First-principles data

Formula	Space group	Theory	Result
Ba3Ce2UN6	C2/m, monoclinic	r²SCAN	Ba 5d contribution to N(EF) in states per eV per Ba atom 0.62; Ce 5d contribution to N(EF) in states per eV per Ce atom 0.15; Ce 4f contribution to N(EF) in states per eV per Ce atom 0.87; U 6d contribution to N(EF) in states per eV per U atom 0.058; U 5f contribution to N(EF) in states per eV per U atom 0.54; N 2p contribution to N(EF) in states per eV per N atom 0.015
Cu3ZnSi	R-3m, rhombohedral	r²SCAN	Cu 3d contribution to N(EF) in states per eV per Cu atom 0.086; Zn 3d contribution to N(EF) in states per eV per Zn atom 0.005; Si 3p contribution to N(EF) in states per eV per Si atom 0.34
HfZnGa	P63/mmc, hexagonal	r²SCAN	Hf 5d contribution to N(EF) in states per eV per Hf atom 0.70; Zn 3d contribution to N(EF) in states per eV per Zn atom 0.016; Ga 4s contribution to N(EF) in states per eV per Ga atom 0.010; Ga 4p contribution to N(EF) in states per eV per Ga atom 0.12
ScNbSi2	P2/c, monoclinic	r²SCAN	Sc 3d contribution to N(EF) in states per eV per Sc atom 0.48; Nb 4d contribution to N(EF) in states per eV per Nb atom 0.73; Si 3p contribution to N(EF) in states per eV per Si atom 0.093
Ni2PtSe4	P-1	r²SCAN	Ni 3d contribution to N(EF) in states per eV per Ni atom 0.75; Pt 5d contribution to N(EF) in states per eV per Pt atom 0.38; Se 4p contribution to N(EF) in states per eV per Se atom 0.39
CaZnSn	P63mc, hexagonal	r²SCAN	Ca 3d contribution to N(EF) in states per eV per Ca atom 0.10; Zn 3d contribution to N(EF) in states per eV per Zn atom 0.003; Sn 5s contribution to N(EF) in states per eV per Sn atom 0.004; Sn 5p contribution to N(EF) in states per eV per Sn atom 0.082
AgAl3	Pmmn, orthorhombic	r²SCAN	Ag 4d contribution to N(EF) in states per eV per Ag atom 0.043; Al 3p contribution to N(EF) in states per eV per Al atom 0.23
ZrNb5Ru6	P2/m, monoclinic	r²SCAN	Zr 4d contribution to N(EF) in states per eV per Zr atom 0.21; Nb 4d contribution to N(EF) in states per eV per Nb atom 0.67; Ru 4d contribution to N(EF) in states per eV per Ru atom 0.42
Sc4NiGe3	Pmm2	r²SCAN	Sc 3d contribution to N(EF) in states per eV per Sc atom 0.85; Ni 3d contribution to N(EF) in states per eV per Ni atom 0.47; Ge 4s contribution to N(EF) in states per eV per Ge atom 0.009; Ge 4p contribution to N(EF) in states per eV per Ge atom 0.36
CsCl-type LiHg	-	r²SCAN	Hg 5d contribution to N(EF) in states per eV per Hg atom 0.008
Cu2PdSe4	Imma	r²SCAN	Cu 3d contribution to N(EF) in states per eV per Cu atom 0.46; Pd 4d contribution to N(EF) in states per eV per Pd atom 0.23; Se 4p contribution to N(EF) in states per eV per Se atom 0.70
YSc2In3	P4/mmm, tetragonal	r²SCAN	Y 4d contribution to N(EF) in states per eV per Y atom 0.35; Sc 3d contribution to N(EF) in states per eV per Sc atom 0.63; In 5s contribution to N(EF) in states per eV per In atom 0.056; In 5p contribution to N(EF) in states per eV per In atom 0.15